We ran PBEsol on interstitial Cl in zinc-blende GaAs (F-43m) (charge +1) (remark: from a small supercell, whose images affect the defect strongly) and found that its distance from Cl to As (the nearest As) is 2.27 Å, its distance from Cl to Ga (the nearest Ga) is 2.31 Å, its distance from Cl to As (the 2nd nearest As) is 2.88 Å and its distance from Cl to Ga (the 2nd to 3rd nearest Ga) is 3.09 Å.